DFT results

r2SCAN predicts that monoclinic Ga2O (gallium suboxide) [No. 7] has a volume of 15.8 Å³ per atom.
r²SCAN+U gives tetragonal NiPdF4 [No. 113] a volume of 12.6 Å³ per atom.